First-principles data

| Compound | Space group | Case | Functional | Remark | Result |
|---|---|---|---|---|---|
| AlCu | #221 | in the TiCu lattice | LAK | - | density of electronic states g(E) within roughly 0.2 eV on either side of the Fermi level 0.363 states/eV per atom; average Fermi velocity 9.182 10⁵ m/s |
| Cu3Al5 | Pm | -3.6% biaxial strain in the (001) plane | DFT (LDA) | - | density of electronic states g(E) within roughly 0.2 eV on either side of the Fermi level 0.270 states/eV per atom |
| Sr2TiRuO6 | I4/m | +0.8% biaxial strain in the (001) plane | DFT-PBE | - | density of electronic states g(E) within roughly 0.2 eV on either side of the Fermi level 0.250 states/eV per atom; spin polarisation near the Fermi level -78.89 %; maximum spin magnetic moment on a single atom 1.371 μB; elastic strain energy 1.291 meV atom⁻¹; half-trace of the in-plane stress tensor (compression negative) 2.350 GPa |
| ScPb₂PTe₆ | #225 | - | DFT-PBEsol | - | density of electronic states g(E) within roughly 0.2 eV on either side of the Fermi level 0.431 states/eV per atom |
| Au₃In₃N₂Sb₂ | #99 | external pressure of 0.5 GPa | RPBE | - | density of electronic states g(E) within roughly 0.2 eV on either side of the Fermi level 0.463 states/eV per atom |
| CrB-type SrSi | - | - | DFT (r2SCAN) | - | density of electronic states g(E) within roughly 0.2 eV on either side of the Fermi level 0.301 states/eV per atom; average Fermi velocity 3.836 10⁵ m/s |
| SnGe | F-43m | - | rev-vdW-DF2 | - | density of electronic states g(E) within roughly 0.2 eV on either side of the Fermi level 0.060 states/eV per atom |
| Al₄AsPTe₃ | #187 | - | DFT-PBE | - | density of electronic states g(E) within roughly 0.2 eV on either side of the Fermi level 0.294 states/eV per atom |
| C54 TiSi₂ | - | under biaxial strain of +2.25% in the (001) plane | PW91 | - | density of electronic states g(E) within roughly 0.2 eV on either side of the Fermi level 0.373 states/eV per atom |
| KLaTa₂O₆ | #123 | - | DFT-PBEsol | - | density of electronic states g(E) within roughly 0.2 eV on either side of the Fermi level 0.269 states/eV per atom |
| HfFeH₂ | #65 | - | DFT (LDA) | doubtful | density of electronic states g(E) within roughly 0.2 eV on either side of the Fermi level 0.562 states/eV per atom |
| Cr₂OTeCl₂ | #25 | - | DFT-PBE | - | density of electronic states g(E) within roughly 0.2 eV on either side of the Fermi level 0.549 states/eV per atom; spin polarisation near the Fermi level 91.70 %; maximum spin magnetic moment on a single atom 4.041 μB |